Formula & Space group & Method & Formation energy [eV per atom] \\
\hline
Be2SnF6 & C2 & r²SCAN+rVV10 & -3.14 \\
Si2P4O3F2 & P21 & r²SCAN+rVV10 & -2.00 \\